{"formula": "Heusler CuAuZn2", "sg": "Fm-3m", "case": "r2SCAN structure", "xc": "HSE06 + Boltzmann transport with a constant mean free path", "remark": "not checked against measurements; the lattice has imaginary phonons at 295 K in one or more functionals", "three-axis average of the transverse orbital MR at a field-mean free path product of 100 T nm [%]": 0.50, "three-axis average of the transverse orbital MR at a field-mean free path product of 1000 T nm [%]": 18, "orbital contribution to the longitudinal magnetoresistance at Bλ = 100 T nm, averaged over x, y and z [%]": 0.21, "orbital contribution to the longitudinal magnetoresistance at Bλ = 1000 T nm, averaged over x, y and z [%]": 8.4}
{"formula": "gas-phase reaction W(NMe2)6 + NH3 → W(NH2)(NMe2)5 + HNMe2", "xc": "transition-state theory on r2SCAN-D4//PBE0-D3(BJ)", "remark": "not checked against measurements; the barrier from the reactants' complex may be much higher", "base-10 logarithm of the per-molecule reaction rate in s⁻¹ at 200 °C and p(co-reactant) = 100 Pa": -25.3, "base-10 logarithm of the per-molecule reaction rate in s⁻¹ at 300 °C and p(co-reactant) = 100 Pa": -20.6, "base-10 logarithm of the per-molecule reaction rate in s⁻¹ at 400 °C and p(co-reactant) = 100 Pa": -17.2}